Computed values

| crystal | system | method | remark | ΔΦBn (doped − undoped) [eV] |
|---|---|---|---|---|
| TaSi2(10-10)/Si(001) interface with As substituted for Si | 1.12×10¹⁴ per cm² | HSE06 | an idealized interface; the same calculation in r2SCAN failed its lab check | 0.00 |
| interstitial O at the CoSi2(001)/Si(001) interface with half a monolayer of Co | 1.69×10¹⁴ per cm² | r2SCAN | an idealized interface; this method failed its lab check | 0.00 |
| substitutional Ge on the Si site at the type-B CoSi2/Si(111) interface | 1.95×10¹⁴ per cm² | HSE06 | an idealized interface; the same calculation in r2SCAN failed its lab check | -0.02 |
| substitutional Sn on the Si site at the type-B CoSi2/Si(111) interface | 1.95×10¹⁴ per cm² | HSE06 | an idealized interface; the same calculation in r2SCAN failed its lab check | -0.09 |
| CoSi2(001)/Si(001) interface with 1/2 ML of Co and N substituted for Si | 0.84×10¹⁴ per cm² | r2SCAN | another sort of site lies lower; an idealized interface; this method failed its lab check | -0.09 |
| Ga in place of Si at the interface of ScSi(010) on Si(001) | 1.69×10¹⁴ per cm² | HSE06 | the Fermi level reaches a band edge; a lone dopant may differ; an idealized interface; the same calculation in r2SCAN failed its lab check | 0.08 |
| Pt(001) contact on GaAs(001) with As replaced by Se at the interface | 1.56×10¹⁴ per cm² | HSE06 | a coarse k-mesh; a lone dopant may differ; an idealized interface; the same calculation in r2SCAN failed its lab check on Si and Ge | 0.03 |
| Al in place of Si at the interface of WSi2(110) on Si(111) | 1.95×10¹⁴ per cm² | HSE06 | an idealized interface; the same calculation in r2SCAN failed its lab check | 0.25 |
| B in place of Si at the interface of TaSi2(10-10) on Si(001) | 0.56×10¹⁴ per cm² | r2SCAN | a nearly equal site gives another shift; an idealized interface; this method failed its lab check | 0.11 |
| As impurity on a mixed (Ge,Si) site at the interface between CoSi2(001) and Si0.5Ge0.5(001) | 0.81×10¹⁴ per cm² | r2SCAN | a nearly equal site gives another shift; an idealized interface; this method failed its lab check | -0.12 |
| substitutional Sn on the Ga site at the As-terminated Al(001)/GaAs(001) interface | 1.56×10¹⁴ per cm² | HSE06 | an idealized interface; the same calculation in r2SCAN failed its lab check on Si and Ge | -0.54 |
| O as an interstitial at the interface of TiGe2(010) on Ge(001) | 1.24×10¹⁴ per cm² | r2SCAN | another sort of site lies lower; the Fermi level reaches a band edge; an idealized interface; this method failed its lab check | 0.07 |